Computed values

According to HSE06@PBE, a sheet of ordered W₀.₅Mo₀.₅O₃ in Pmn2₁, orthorhombic (1 monolayer) (remark: doubtful) has an electron affinity of 6.6 eV.
At the rev-vdW-DF2 level, a sheet of BAs in P6₃/mmc, hexagonal (2 monolayers) shows an electron affinity of 4.8 eV.
At the GGA-PBE level, a (11-20)-oriented ordered AlP₀.₅Sb₀.₅ surface in R3m, rhombohedral (4.1 Å thick layer) shows an electron affinity of 3.5 eV.
At the GGA-PBEsol level, a sheet of Al₂Ga₂Te₂SeS (remark: doubtful) shows an electron affinity of 4.1 eV.
According to LDA, a sheet of ZrSn2Se6 in C2/m (1 layer) has an electron affinity of 5.8 eV.
At the r²SCAN level, a (11-20) film of GaAlPSb (ca. 8 Å thick, in the ordered crystal's own setting, outermost Sb sites occupied by Bi) shows an electron affinity of 3.6 eV.
At the HSE level, a (110)-oriented Na₂Mg₂SbAs surface in Pmma, orthorhombic (4.5 Å thick layer) shows an electron affinity of 2.5 eV.
According to rev-vdW-DF2, a (111)-oriented cubic SrF₂ surface (13.5 Å thick layer) has an electron affinity of 1.7 eV.
At the GGA-PBEsol level, a (110)-oriented zincblende CuCl surface (3.8 Å thick layer) shows an electron affinity of 3.3 eV.
According to HSE, a sheet of Sb₂Se₂Te has an electron affinity of 4.7 eV.
At the PBE+D3 level, a sheet of In3AlGa2S6 (remark: doubtful) shows an electron affinity of 4.4 eV.
According to GGA-PBE, the (11-20) surface of CdInAlO4 in R3m (6.7 Å film) has an electron affinity of 4.8 eV.
At the GGA-PBE level, a (11-20)-oriented AlBAs₂ surface in R3m, rhombohedral (3.7 Å thick layer) shows an electron affinity of 4.0 eV.
At the r2SCAN+rVV10 level, a (11-20)-oriented SnSi₂ surface in P3m1, trigonal (4.1 Å layer with hydrogen surface passivation) shows an electron affinity of 2.9 eV.
According to HSE06@PBE, the (110) surface of CsRbGeF6 in F-43m (9.5 Å film) has an electron affinity of 1.9 eV.
According to GGA-PBE, a (010)-oriented In₄AlP₃Sb₂ surface in R3m, rhombohedral (8.6 Å thick layer) has an electron affinity of 3.8 eV.
At the r2SCAN+D4 level, a sheet of Sb₂Se₃ in Pnma, orthorhombic (2 monolayers) shows an electron affinity of 4.2 eV. In experiments on Sb2Se3 (Pnma), the electron affinity is 4.15 eV.
According to HSE06@PBE, a (001) film of CaMoO₄ (thickness ≈ 8 Å) has an electron affinity of 3.4 eV.
According to GGA-PBEsol, a (11-20)-oriented Ca₂SbBr surface in P-6m2, hexagonal (5.3 Å thick layer) has an electron affinity of 2.8 eV.
According to GGA-PBE, a (11-20)-oriented In₂CS surface in R3m, rhombohedral (5.8 Å thick layer) has an electron affinity of 4.4 eV.
At the GGA-PBEsol level, a (11-20)-oriented B₂NP surface in P3m1, trigonal (7.2 Å thick layer) shows an electron affinity of 4.0 eV.
At the rSCAN level, a (11-20)-oriented GaInAsBi surface in R3m, rhombohedral (8.9 Å thick layer) shows an electron affinity of 4.0 eV.
At the optB88-vdW level, a sheet of PtSe₂ shows an electron affinity of 4.5 eV.
According to HSE06@PBE, a sheet of ordered MoS₀.₅Se₁.₅ in P2/m, monoclinic (1 monolayer) (remark: doubtful) has an electron affinity of 3.7 eV.